Simulation summary

PBEsol+DMFT at 600 K with a fixed double counting, paramagnetic run on Fe2Co2Al7 (space group R-3m), double counting: fixed, bands: pbesol, kelvin: 600 finished: DMFT gap in the paramagnetic phase = 0.0 eV, m*/m_band (DMFT) = 2.35, linear specific-heat coefficient γ (DMFT, per f.u.) = 45.8 mJ/(mol K²), maximum persistent local magnetic moment along one axis in the paramagnetic state (DMFT) = 1.11 μB, largest equal-time local moment along one axis in DMFT = 1.91 μB
PBEsol+DMFT at 600 K with a fixed double counting, paramagnetic run on Ti2NH (space group P3m1) finished: DMFT gap in the paramagnetic phase = 0.0 eV, m*/m_band (DMFT) = 1.17, linear specific-heat coefficient γ (DMFT, per f.u.) = 3.0 mJ/(mol K²), largest equal-time local moment along one axis in DMFT = 1.55 μB, maximum persistent local magnetic moment along one axis in the paramagnetic state (DMFT) = 0.07 μB
PBEsol+DMFT at 600 K with a fixed double counting, paramagnetic run on Ba3Pd7C2 (space group R-3m) finished: DMFT gap in the paramagnetic phase = 0.0 eV, m*/m_band (DMFT) = 1.01, linear specific-heat coefficient γ (DMFT, per f.u.) = 3.6 mJ/(mol K²), largest equal-time local moment along one axis in DMFT = 0.71 μB, maximum persistent local magnetic moment along one axis in the paramagnetic state (DMFT) = 0.00 μB
PBEsol+DMFT at 600 K with a fixed double counting, paramagnetic run on FeCo7 (space group Im-3m), double counting: fixed, bands: pbesol, kelvin: 600 finished: DMFT gap in the paramagnetic phase = 0.0 eV, maximum persistent local magnetic moment along one axis in the paramagnetic state (DMFT) = 2.33 μB, largest equal-time local moment along one axis in DMFT = 2.64 μB
r²SCAN+DMFT at 600 K with a fixed double counting, paramagnetic run on Ti5NbC3 (space group C2/m), double counting: fixed, bands: r2scan, kelvin: 600 finished: DMFT gap in the paramagnetic phase = 0.0 eV, m*/m_band (DMFT) = 1.14, linear specific-heat coefficient γ (DMFT, per f.u.) = 15.5 mJ/(mol K²), maximum persistent local magnetic moment along one axis in the paramagnetic state (DMFT) = 0.09 μB, largest equal-time local moment along one axis in DMFT = 1.70 μB
PBEsol+DMFT at 600 K with a fixed double counting, paramagnetic run on Nb2GaC MAX phase finished: DMFT gap in the paramagnetic phase = 0.0 eV, m*/m_band (DMFT) = 1.08, linear specific-heat coefficient γ (DMFT, per f.u.) = 4.5 mJ/(mol K²), largest equal-time local moment along one axis in DMFT = 1.70 μB, maximum persistent local magnetic moment along one axis in the paramagnetic state (DMFT) = 0.08 μB
PBEsol+DMFT at 600 K with a fixed double counting, paramagnetic run on CrZr3S6 (space group R-3) finished: DMFT gap in the paramagnetic phase = 0.0 eV, largest equal-time local moment along one axis in DMFT = 4.32 μB, maximum persistent local magnetic moment along one axis in the paramagnetic state (DMFT) = 4.21 μB
r²SCAN+DMFT at 600 K with a fixed double counting, paramagnetic run on L21 Co2TaAl finished: DMFT gap in the paramagnetic phase = 0.0 eV